Compound & System & Theory & Remark & Result \\
\hline
Si(110), with one H on each top Si atom & reaction Si-H* + SiH3(NiPr2) → Si-SiH3* + HNiPr2 (ligand exchange on a hydrogen-ended surface), 1.25 nm² cell & rev-vdW-DF2//r2SCAN+rVV10 & not checked against measurements & energy of adsorption before reaction, with negative values for bound states -0.43 eV; net reaction energy including product desorption, from separated reactants to separated products 0.04 eV; product-complex energy relative to the separated reactants (products adsorbed, not yet desorbed) -0.26 eV; E$_{des}$ (product) 0.30 eV \\
amorphous SiO$_2$ surface with an OH density of 4.1 nm⁻² & etch step (*O)Si(OH)3 + H2O(g) → *OH + Si(OH)4(g) (H2O breaking the last Si-O back bond, with a neighbouring group of the surface as the proton's relay; once the site has reacted with 1 H2O), at a site where one Si atom starts bonded to O at 1.61, O at 1.62, O at 1.63, O at 1.64 Å, 1.45 nm² cell & HSE06-D3(BJ)//r2SCAN+rVV10 & not checked against measurements; one patch of a glass that a learned potential made; one site of one small amorphous model; the surface is metastable, as it has a lower form & energy of adsorption before the reaction step (negative if bound) -0.74 eV \\
Si$_{0.5}$Ge$_{0.5}$(100)-(2×1):H surface (one H per dimer atom) & reaction Si-H* + AlCl3 → Si-AlCl2* + HCl (ligand exchange on a hydrogen-ended surface), 1.22 nm² cell & ωB97M-V//r2SCAN+rVV10 with a CCSD(T) cluster correction & not checked against measurements; one random arrangement of the alloy & energy of adsorption before reaction, with negative values for bound states -0.81 eV; net reaction energy including product desorption, from separated reactants to separated products 0.92 eV; product-complex energy relative to the separated reactants (products adsorbed, not yet desorbed) 0.58 eV; E$_{des}$ (product) 0.34 eV \\
hydroxylated monoclinic HfO2(-111), with 2.3 terminal OH and 2.3 bridging OH per nm² & reaction O-H* + SiH3Me → O-SiH2Me* + H2 (first ligand exchange), 1.31 nm² cell & RPBE//r2SCAN+rVV10 & not checked against measurements & energy change on reactant adsorption (adsorbed minus separated) 0.22 eV; reaction energy after byproduct desorption, relative to the separated reactants -0.45 eV; reaction energy ΔE at the best site sampled, with reactants and products at infinite separation -0.30 eV; reaction energy ΔE from non-interacting reactants to adsorbed products, desorption not included -0.42 eV; energy cost of releasing the product molecule from the surface into the gas phase -0.03 eV \\
slab of Ge(111) whose top-layer atoms are each capped with one H & etch step (*Ge)SiBr3 + H2O(g) → *GeH + SiBr3(OH)(g) (H2O breaking the last Si-Ge back bond), 1.25 nm² cell & HSE06-D3(BJ)//r2SCAN+rVV10 & not checked against measurements & energy change on adsorption of the intact reactant (negative if bound) -0.21 eV; reaction energy ΔE$_r$ (free reactants → free products) 0.06 eV; adsorbed product complex energy with respect to the isolated reactants -0.42 eV; energy required to desorb the volatile reaction product 0.48 eV \\
β-Si$_3$N$_4$(0001) terminated with 6.0 NH$_2$ and 6.0 NH groups per nm² & reaction N-H* + Sb(NMe2)3 → N-Sb(NMe2)2* + HNMe2 (first ligand exchange), 1.50 nm² cell & HSE06-D3(BJ)//r2SCAN+rVV10 & not checked against measurements & energy of adsorption before reaction, with negative values for bound states -0.81 eV; net reaction energy including product desorption, from separated reactants to separated products -0.70 eV; overall reaction energy at the best site found, separated reactants to separated products -0.75 eV; product-complex energy relative to the separated reactants (products adsorbed, not yet desorbed) -0.23 eV \\
hydroxylated α-Al$_2$O$_3$(0001), with 15.3 bridging OH per nm² & reaction O-H* + SiHMe3 → O-SiMe3* + H2 (first ligand exchange), 1.37 nm² cell & HSE06-D3(BJ)//r2SCAN+rVV10 & not checked against measurements & energy change on reactant adsorption (adsorbed minus separated) -0.58 eV; reaction energy after byproduct desorption, relative to the separated reactants 0.45 eV; reaction energy ΔE at the best site sampled, with reactants and products at infinite separation -0.97 eV; reaction energy ΔE from non-interacting reactants to adsorbed products, desorption not included 0.36 eV; energy cost of releasing the product molecule from the surface into the gas phase 0.10 eV \\